At the r2SCAN with a full core hole level, an O atom (neighbours Zn at 2.01 Å (which has 4 O), In at 2.10 Å (4 O), In at 2.23 Å (5 O), In at 2.28 Å (6 O)) in a-In–Ga–Zn–O with cation ratio In:Ga:Zn = 2:1:2 (melt-quench model no. 6, without defects, 1 eV smearing, energy calibration from the experimental ZnO peak position) (remark: not checked against measurements; a learned potential made the glass) shows a peak cross-section of the O K-edge absorption (1st of 3 peaks) of 1.08 Mb, a peak cross-section of the O K-edge absorption (2nd of 3 peaks) of 0.76 Mb and a peak cross-section of the O K-edge absorption (3rd of 3 peaks) of 0.50 Mb.
According to r2SCAN with a full core hole, an O atom (neighbours Ga at 1.83 Å (which has 4 O), Zn at 1.99 Å (4 O), In at 2.18 Å (6 O)) in a-In–Ga–Zn–O with cation ratio In:Ga:Zn = 2:2:1 (melt-quench model no. 8, without defects, 1 eV smearing, energy calibration from the experimental ZnO peak position) (remark: not checked against measurements; a learned potential made the glass) has a peak cross-section of the O K-edge absorption (1st of 2 peaks) of 0.93 Mb and a peak cross-section of the O K-edge absorption (2nd of 2 peaks) of 0.83 Mb.
According to r2SCAN with half a core hole, an O atom (neighbours Ga at 1.78 Å (which has 4 O), Ga at 1.80 Å (4 O); 3.77 Å from the defect) at an O vacancy (charge 0; the missing O was bonded to 1 In and 2 Ga; nearest metals Ga at 1.4 Å, Ga at 1.5 Å, In at 3.3 Å, In at 3.4 Å and Ga at 3.5 Å) in amorphous In-Ga-Zn oxide (In:Ga:Zn = 1:2:1) (1 eV broadening, energy scale calibrated to ZnO's measured peak) (remark: not checked against measurements; a learned potential made the glass; includes a lasting rearrangement of the glass) has a peak cross-section of the O K-edge absorption (1st of 4 peaks) of 1.02 Mb, a peak cross-section of the O K-edge absorption (2nd of 4 peaks) of 1.10 Mb, a peak cross-section of the O K-edge absorption (3rd of 4 peaks) of 0.51 Mb and a peak cross-section of the O K-edge absorption (4th of 4 peaks) of 0.51 Mb.
According to r2SCAN with a full core hole, an O atom (neighbours Ga at 1.90 Å (which has 5 O), Zn at 1.93 Å (4 O), Zn at 1.97 Å (5 O), In at 2.64 Å (5 O); 2.66 Å from the defect) at an O vacancy (charge +2; the missing O was bonded to 2 In, 1 Ga and 1 Zn; nearest metals In at 2.4 Å, In at 2.5 Å, Ga at 2.6 Å, Zn at 2.9 Å and Zn at 3.0 Å) in a-In–Ga–Zn–O with cation ratio In:Ga:Zn = 3:2:1 (1 eV line broadening, absolute energy scale set by the measured peak of ZnO) (remark: not checked against measurements; a learned potential made the glass) has a peak cross-section of the O K-edge absorption (1st of 3 peaks) of 1.38 Mb, a peak cross-section of the O K-edge absorption (2nd of 3 peaks) of 0.53 Mb and a peak cross-section of the O K-edge absorption (3rd of 3 peaks) of 0.72 Mb.
According to r2SCAN with a full core hole, an O atom (neighbours Zn at 1.93 Å (which has 4 O), In at 2.15 Å (6 O), In at 2.17 Å (5 O), In at 2.22 Å (5 O)) in amorphous In-Ga-Zn oxide (In:Ga:Zn = 5:1:3) (defect-free, quenched sample 2, 1 eV broadening, energy scale calibrated to ZnO's measured peak) (remark: not checked against measurements; a learned potential made the glass) has a peak cross-section of the O K-edge absorption (1st of 4 peaks) of 0.80 Mb, a peak cross-section of the O K-edge absorption (2nd of 4 peaks) of 0.80 Mb, a peak cross-section of the O K-edge absorption (3rd of 4 peaks) of 0.83 Mb and a peak cross-section of the O K-edge absorption (4th of 4 peaks) of 0.92 Mb.
According to r2SCAN with half a core hole, the mean spectrum of 8 random O atoms in amorphous InGaO_x (In/Ga = 3/1) (melt-quench model no. 8, without defects, 1 eV smearing, energy calibration from the experimental ZnO peak position) (remark: not checked against measurements; a learned potential made the glass) has a peak cross-section of the O K-edge absorption (1st of 2 peaks) of 0.94 Mb and a peak cross-section of the O K-edge absorption (2nd of 2 peaks) of 0.89 Mb.
At the r2SCAN with half a core hole level, an O atom (neighbours Ga at 1.85 Å (which has 4 O), Ga at 1.89 Å (4 O), Ga at 1.89 Å (4 O)) in amorphous InGaO_x (In/Ga = 1/5) (melt-quench model no. 4, without defects, 1 eV smearing, energy calibration from the experimental ZnO peak position) (remark: not checked against measurements; a learned potential made the glass) shows a peak cross-section of the O K-edge absorption (1st of 3 peaks) of 1.48 Mb, a peak cross-section of the O K-edge absorption (2nd of 3 peaks) of 1.07 Mb and a peak cross-section of the O K-edge absorption (3rd of 3 peaks) of 0.49 Mb.
At the r2SCAN with a full core hole level, an O atom (neighbours In at 2.07 Å (which has 5 O), In at 2.08 Å (6 O), In at 2.14 Å (6 O), Zn at 2.20 Å (5 O)) in amorphous InZnO_x (In/Zn = 2/1) (melt-quench model no. 8, without defects, 1 eV smearing, energy calibration from the experimental ZnO peak position) (remark: not checked against measurements; a learned potential made the glass) shows a peak cross-section of the O K-edge absorption (1st of 3 peaks) of 0.93 Mb, a peak cross-section of the O K-edge absorption (2nd of 3 peaks) of 0.82 Mb and a peak cross-section of the O K-edge absorption (3rd of 3 peaks) of 0.86 Mb.
At the r2SCAN with half a core hole level, an O atom (neighbours Zn at 1.94 Å (which has 4 O), Zn at 2.05 Å (5 O), In at 2.18 Å (5 O), In at 2.24 Å (6 O)) in amorphous In-Zn oxide (In:Zn = 1:2) (defect-free, quenched sample 5, 1 eV broadening, energy scale calibrated to ZnO's measured peak) (remark: not checked against measurements; a learned potential made the glass) shows a peak cross-section of the O K-edge absorption (1st of 2 peaks) of 0.98 Mb and a peak cross-section of the O K-edge absorption (2nd of 2 peaks) of 1.21 Mb.
According to LAK with a full core hole on r2SCAN geometries, an O atom (neighbours Ga at 1.85 Å (which has 4 O), Ga at 1.89 Å (4 O), In at 2.09 Å (5 O)) in amorphous InGaZnO4 (cooled at 270 K/ps) (defect-free, quenched sample 6, 1 eV broadening, energy scale calibrated to ZnO's measured peak) (remark: not checked against measurements; a learned potential made the glass) has a peak cross-section of the O K-edge absorption (1st of 3 peaks) of 1.29 Mb, a peak cross-section of the O K-edge absorption (2nd of 3 peaks) of 0.51 Mb and a peak cross-section of the O K-edge absorption (3rd of 3 peaks) of 0.49 Mb.
At the LAK with a full core hole on r2SCAN geometries level, an O atom (neighbours Zn at 1.91 Å (which has 4 O), Ga at 1.91 Å (4 O), Zn at 1.96 Å (4 O), In at 2.26 Å (6 O); 2.78 Å from the defect) at an O vacancy (charge 0; the missing O was bonded to 2 In and 1 Zn; nearest metals In at 2.0 Å, Zn at 2.3 Å, In at 2.6 Å, Zn at 2.6 Å and In at 3.0 Å) in a-In–Ga–Zn–O with cation ratio In:Ga:Zn = 2:1:3 (1 eV line broadening, absolute energy scale set by the measured peak of ZnO) (remark: not checked against measurements; a learned potential made the glass; it may ionize in a larger cell) shows a peak cross-section of the O K-edge absorption (1st of 3 peaks) of 1.00 Mb, a peak cross-section of the O K-edge absorption (2nd of 3 peaks) of 1.02 Mb and a peak cross-section of the O K-edge absorption (3rd of 3 peaks) of 0.41 Mb.
According to r2SCAN with half a core hole, the mean spectrum of 8 random O atoms in amorphous Ga-Zn oxide (Ga:Zn = 5:1) (defect-free, quenched sample 1, 1 eV broadening, energy scale calibrated to ZnO's measured peak) (remark: not checked against measurements; a learned potential made the glass) has a peak cross-section of the O K-edge absorption (the only peak) of 1.12 Mb.